DFT results

With LDA, we obtain for HfZrVS6 (space group No. 156) (remark: doubtful: it includes the strain energy of another functional's geometry) an E_form of -1.40 eV/atom. With r²SCAN, we obtain for C12H8Br2AgN4 (space group No. 2) (lattice parameters set to C12H8Br2CuN4 values) (remark: doubtful: a missing or small moment may come from starting with too little spin, or none) a mean density of states in a window of roughly ±0.4 eV centred on E_F of 0.104 states/eV per atom. With PET-MAD-S 1.6 (machine-learned potential), we obtain for MgPb3Se2Te2 (space group No. 35) a volume of 31.8 Å³ per atom. With r²SCAN, we obtain for AgLiCdSiS4 (space group No. 82) a ρ of 3.735 g/cm³, a mean nearest-neighbor separation of 2.274 Å, an a of 5.514 Å, a c lattice constant of 11.22 Å and an average of the 4 shortest interatomic distances from the Li site of 2.408 Å. Calculations on Ba2ScRuO6 (space group No. 225) with HSE (remark: not the ground state) yield an E_form of -2.63 eV/atom. With GGA-PBEsol, we obtain for Hg2CdSeTe2 (space group P3m1) (on the lattice of Hg2ZnSeTe2) a computed VBM–CBM gap of 0.00 eV. With MS-B86bl, we obtain for HfW4Si3C8 (space group No. 156) a mean density of states in a window of roughly ±0.4 eV centred on E_F of 0.420 states/eV per atom. Calculations on Nb4Ru4CN3 (space group No. 25) with GGA-PBEsol yield a volume of 11.8 Å³ per atom. Calculations on Ti3NbRu2 (space group No. 123) (lattice parameters set to Ti3NbCo2 values) with r²SCAN yield a mean density of states in a window of roughly ±0.2 eV centred on E_F of 0.566 states/eV per atom, a shear modulus (VRH average) of 102.6 GPa, a Hill-averaged Young's modulus of 270.0 GPa, an elastic constant C11 of 447.8 GPa, an elastic constant C12 of 167.1 GPa and an elastic constant C13 of 161.4 GPa. In experiments on unstrained ZnS (phase not stated), the density is 3.98 g/cm³ (298 K). With r²SCAN, we obtain for rocksalt ZnS ((001) in-plane biaxial strain of -0.8%) a ρ of 5.028 g/cm³, a mean nearest-neighbor separation of 2.511 Å, a min. Zn–1NN distance of 2.511 Å, a distance from zinc to the furthest atom in its first coordination sphere of 2.551 Å and a strain perpendicular to the (001) plane of 0.764 %. With MACE-MPA-0 (machine-learned potential), we obtain for W5TiN6 (space group P3m1) (remark: without LO-TO splitting) a highest optical phonon frequency at Γ of 608 cm-1. With PET-MAD-S 1.6 (machine-learned potential), we obtain for Ag2HgSiS2Te2 (space group No. 5) an E_form of -0.28 eV/atom. Calculations on Co7In (space group No. 225) with N12-SX (remark: doubtful) yield a mean density of states in a window of roughly ±0.2 eV centred on E_F of 0.162 states/eV per atom. With r²SCAN, we obtain for LiTlO (space group P63mc) a directional harmonic mean hole mass ⟨1/m_h*⟩⁻¹ of 1.031 m_0. Calculations on Mg4PbSiO8 (space group P3m1) with WC (remark: doubtful: it includes the strain energy of another functional's geometry) yield an E_form of -2.39 eV/atom. Calculations on W2Ru3IrCo2 (space group No. 25) with OFR2 yield a computed VBM–CBM gap of 0.00 eV. Calculations on Pb3GeTeSSe2 (space group No. 12) with MACE-MPA-0 (machine-learned potential) yield a shear modulus (VRH average) of 20.70 GPa, a Hill-averaged Young's modulus of 53.67 GPa, a Poisson's ratio (Hill) of 0.296, a v_L (polycrystal) of 3.128 km s⁻¹, a polycrystalline transverse sound velocity of 1.683 km s⁻¹ and a θ_D from the mean sound velocity of 182.7 K. With OFR2, we obtain for TiMoIrSi3 (space group No. 38) (remark: doubtful: it includes the strain energy of another functional's geometry) an E_form of -0.33 eV/atom. With HSE, we obtain for CuGaSiTe4 (space group I-4) (on the lattice of CuInSiTe4) a bulk modulus K of 26 GPa. With r²SCAN, we obtain for BaInCuTe2Se (space group Cmc21) a volume of 29.2 Å³ per atom. With GGA-PBEsol, we obtain for CsAlTe2 (space group C2/c) a directional harmonic mean hole mass ⟨1/m_h*⟩⁻¹ of 0.757 m_0, a shear modulus (VRH average) of 5.99 GPa, a Hill-averaged Young's modulus of 15.38 GPa, a Poisson's ratio (Hill) of 0.285 and a v_L (polycrystal) of 2.132 km s⁻¹. With GGA-PBEsol, we obtain for Mg2GaVO6 (space group No. 146) (remark: without LO-TO splitting) a highest optical phonon frequency at Γ of 748 cm-1. With vdW-DF-C09, we obtain for SrMoF6 (space group No. 148) (remark: doubtful: it includes the strain energy of another functional's geometry) an E_form of -3.08 eV/atom. With PBEsol+D3(BJ), we obtain for C12H4N2Te2 (space group P-1) (remark: doubtful: it includes the strain energy of another functional's geometry) an E_form of 0.41 eV/atom. With GGA-PBEsol, we obtain for TaPd7 (space group I4/mmm) a mean density of states in a window of roughly ±0.2 eV centred on E_F of 0.470 states/eV per atom. With MACE-MPA-0 (machine-learned potential), we obtain for Ti3Ru2Fe (space group No. 123) a bulk modulus K of 200 GPa. Calculations on In4Ga3As6Sb (space group No. 160) with SOGGA11 yield a computed VBM–CBM gap of 0.00 eV. With HSE06+D3(BJ), we obtain for P2S3 (space group Pnma) a computed VBM–CBM gap of 1.37 eV. Calculations on Ca4Cd2As2BiSb (space group No. 8) with PET-OMAD-S+D3(BJ) (machine-learned potential) yield an E_form of -0.87 eV/atom. Calculations on RuCuAl4 (space group P4/mmm) with MACE-MPA-0 (machine-learned potential) yield a volume of 16.6 Å³ per atom. Calculations on MnFe4Al3 (space group No. 123) with GGA-PBEsol yield a volume of 11.2 Å³ per atom. With GGA-PBEsol, we obtain for alpha-MnSO4 (-3.6% biaxial (001) strain at constant perpendicular cell length) a net magnetic moment μ of 0.83 μ_B/atom.